First-principles data

BaMgPt2O6 (Amm2, #38) | r²SCAN | static relative permittivity: 16.4
KAlO2 (P6_3/mmc, #194) | r²SCAN | static relative permittivity: 9.1